Calculated properties

With r²SCAN, we obtain for an H atom (neighbours Zn at 1.79 Å (which has 4 O), In at 1.97 Å (4 O); nearest O at 2.63 and 2.71 Å) at interstitial H (charge -1; as H on metal; nearest metals Zn at 1.8 Å, In at 2.0 Å, Ga at 2.8 Å, Ga at 3.1 Å and In at 3.2 Å) in amorphous InGaZnO4 (remark: such values missed their lab check, which had only other elements; a learned potential made the glass; usually not the lowest form at this charge) a C_Q(²H) of 0.053 MHz and an asymmetry parameter η of the electric field gradient tensor of 0.12.